Simulation summary

crystal	case	theory	remark	shortest bond from adsorbate Ta to surface Ti [Å]
Ta(NtBu)(NEt2)3 adsorbed on bare Ti(0001)	non-dissociative adsorption, θ = 0.64 nm⁻²	rev-vdW-DF2	at best metastable, as a reacted form is lower in r2SCAN+rVV10	2.77